{"formula": "SnNbSr2O6", "sg": "P4/mmm", "xc": "DFT (PBEsol)", "electronic density of states near the Fermi level (within about 0.2 eV) [states/eV per atom]": 0.418}
{"formula": "NbW2CN2", "sg": "Cm", "case": "+1.5% biaxial strain in the (001) plane", "xc": "DFT (r2SCAN)", "electronic density of states near the Fermi level (within about 0.2 eV) [states/eV per atom]": 0.286}
{"formula": "RuCo2PdGe2", "sg": "P-6m2", "case": "at a pressure of 20 GPa", "xc": "DFT (PBEsol)", "electronic density of states near the Fermi level (within about 0.2 eV) [states/eV per atom]": 0.813, "highest spin moment of any atom [μ_B]": 0.000}
{"formula": "Nb2Ta2C2TeS", "sg": "Pmm2", "xc": "SCAN", "electronic density of states near the Fermi level (within about 0.2 eV) [states/eV per atom]": 0.342}
{"formula": "dipotassium hexachlorotungstate (K2WCl6)", "sg": "Fm-3m", "case": "ε_biax = +1% in the (001) plane", "xc": "DFT (PBEsol)", "electronic density of states near the Fermi level (within about 0.2 eV) [states/eV per atom]": 1.122}
{"formula": "CoZnTe2", "sg": "R-3m", "xc": "DFT (PBEsol)", "electronic density of states near the Fermi level (within about 0.2 eV) [states/eV per atom]": 0.658, "⟨vF⟩ [10⁵ m/s]": 4.342}
{"formula": "AlCu2Ta", "sg": "P4mm", "xc": "DFT (PBEsol)", "electronic density of states near the Fermi level (within about 0.2 eV) [states/eV per atom]": 0.376, "⟨vF⟩ [10⁵ m/s]": 5.712}
{"formula": "In4P3N", "sg": "P-43m", "xc": "rVV10", "remark": "doubtful", "electronic density of states near the Fermi level (within about 0.2 eV) [states/eV per atom]": 0.041}
{"formula": "lutetium monosilicide (LuSi)", "sg": "Cmcm", "xc": "DFT (r2SCAN)", "remark": "doubtful", "electronic density of states near the Fermi level (within about 0.2 eV) [states/eV per atom]": 0.419, "⟨vF⟩ [10⁵ m/s]": 5.523}
{"formula": "rock-salt hafnium(IV) carbide", "case": "ε_biax = -0.5% in the (001) plane", "xc": "PW91", "electronic density of states near the Fermi level (within about 0.2 eV) [states/eV per atom]": 0.141, "ΔE vs. the undeformed cell [meV atom⁻¹]": 1.151, "avg. in-plane stress (+ = tension) [GPa]": -2.917}
{"formula": "NbTiGe4", "sg": "F222", "case": "ε_biax = -1.5% in the (001) plane", "xc": "DFT (PBE)", "electronic density of states near the Fermi level (within about 0.2 eV) [states/eV per atom]": 0.340, "ΔE vs. the undeformed cell [meV atom⁻¹]": 6.280, "avg. in-plane stress (+ = tension) [GPa]": -4.120}
{"formula": "TiZr2N3", "sg": "P-3m1", "xc": "DFT (PBEsol)", "electronic density of states near the Fermi level (within about 0.2 eV) [states/eV per atom]": 0.339, "Hill-averaged shear modulus GH [GPa]": 168.5, "Young's modulus E in the Hill approximation [GPa]": 419.3, "single-crystal elastic constant C11 [GPa]": 481.4, "single-crystal elastic constant C12 [GPa]": 144.8, "single-crystal elastic constant C13 [GPa]": 188.4}
{"formula": "CuCo3", "sg": "Cmmm", "xc": "DFT (PBEsol)", "electronic density of states near the Fermi level (within about 0.2 eV) [states/eV per atom]": 1.123, "spin polarization near the Fermi level [%]": -71.34, "highest spin moment of any atom [μ_B]": 1.610}
{"formula": "HAsTe3", "sg": "R-3", "xc": "vdW-DF-cx", "electronic density of states near the Fermi level (within about 0.2 eV) [states/eV per atom]": 0.491}
{"formula": "T-lanthanum copper oxide", "sg": "I4/mmm", "case": "-1% uniaxial strain parallel to [001]", "xc": "DFT-LDA", "electronic density of states near the Fermi level (within about 0.2 eV) [states/eV per atom]": 0.178}
{"formula": "InMg5", "sg": "R32", "xc": "DFT (PBEsol)", "remark": "doubtful", "electronic density of states near the Fermi level (within about 0.2 eV) [states/eV per atom]": 0.429}